Calculated properties

[DFT-PBEsol] Sc₄Co₂Cu(0001) surface in R3̄m, d_slab = 7.0 Å: surface energy σ = 1.2 J/m^2
[MACE-MPA-0 (machine-learned potential)] ScFe₆Ge₄ in R3̄m, Sb incorporated on the Ge sublattice (10-fold site), 1 out of 16 (remark: not the ground state): substitution energy = 1.0 eV
[DFT-r2SCAN] HfSnS₂ in R3̄m: unit cell dimension a = 3.539 Å, c-axis lattice parameter = 26.31 Å, density = 6.305 g cm⁻³, mean nearest-neighbor separation = 2.624 Å, shortest interatomic distance = 2.541 Å
[DFT-PBEsol] Mg₃La₃PdIn₂(101̄0) surface in P6̄2m, d_slab = 13.2 Å: vacuum work function = 3.1 eV
[DFT-r2SCAN] A15 Ta₃Sn, Be incorporated on the Sn sublattice, 1 out of 8: substitution energy = 1.3 eV
[MS-PBEl] KPtO₆I(112̄0) surface in P312, d_slab = 5.2 Å: theoretical smallest valence-to-conduction band gap at the same k-point = 1.441 eV
[HSE12] Sr₂CdSb₂ in Cmc2₁: theoretical VBM–CBM gap = 1.4 eV
[WC] Ca2RuRhO6 in C2/m, (110) surface, 11.9 Å film: net magnetization = 0.0 μB/atom
[DFT-r2SCAN] InGa₅PAs₅ in P2, Se incorporated on the As sublattice (site 3 of 3), 1 out of 10: unit cell dimension a = 5.750 Å, lattice parameter b = 5.738 Å, c-axis lattice parameter = 9.050 Å, doped-site bond distance d_avg, averaged over the 4 nearest neighbours = 2.609 Å, change in average atomic volume = 1.804 %
[TASK] Ca₂NbN₃(001) surface in C2/c, d_slab = 10.5 Å: ionization potential (IP) = 3.2 eV
[PET-OMat-S (machine-learned potential)] ZnBr2, neutral Zn vacancy in a sheet, 36-atom cell, Zn-rich: defect formation energy = 4.0 eV
[DFT-r2SCAN] MgMoRh₂ in P4/mmm, Ca incorporated on the Mg sublattice, 1 out of 8: unit cell dimension a = 2.874 Å, c-axis lattice parameter = 7.245 Å, doped-site bond distance d_avg, averaged over the 12 nearest neighbours = 2.845 Å, change in average atomic volume = 1.975 %
[PBEsol+DMFT] RbKMoCl₄Br₂ in C2: largest local d moment surviving at long times in the paramagnet = 1.864 Bohr magnetons, maximum instantaneous local moment of a d shell = 2.275 Bohr magnetons
[DFT-PBEsol] Hg2Zn3Se4Te in Imm2: ΔHf = -0.4 eV/atom
[r2SCAN+rVV10] orthorhombic CuGeO3 in Pmma, Pd substituting for Ge, 25% Pd (remark: not the ground state; doubtful): total spin moment ms of the cell = 4 Bohr magnetons
[DFT-HSE06] CoPt₂Ni₃ in P3̄m1 (remark: doubtful: the run may have ended in a false, metastable or unconverged electronic or spin state): net magnetization = 0.8 μB/atom